Simulation summary

| compound | case | method | remark | S–T gap E<sub>singlet</sub> − E<sub>triplet</sub> (without ZPVE) [eV] |
|---|---|---|---|---|
| gaseous VCl3(NiPr2)⁻ | triplet, anion of: trichloro(diisopropylamido)vanadium | B2GP-PLYP-D3(BJ)//ωB97X-D3(BJ) | the singlet is spin-contaminated, so the true gap is probably about twice this | 0.56 |
| gaseous MnCp(CO)(N2) | name: carbonyl(cyclopentadienyl)(dinitrogen)manganese | ωB97M-V//ωB97X-D3(BJ) | the singlet is spin-contaminated, so the true gap may differ much; a ground state's spin is unsure | 0.35 |
| gaseous CoCp(CO)(thf) | name: carbonyl(cyclopentadienyl)(tetrahydrofuran)cobalt | B2GP-PLYP-D3(BJ)//ωB97X-D3(BJ) | the singlet is spin-contaminated, so the true gap may differ much; a ground state's spin is unsure; spin-contaminated | -0.58 |
| gaseous MoCl3(NCMe)⁻ | triplet, rearranged, anion of: (acetonitrile)trichloromolybdenum | ωB97M-V//ωB97X-D3(BJ) | the singlet is spin-contaminated, so the true gap may differ much | 0.24 |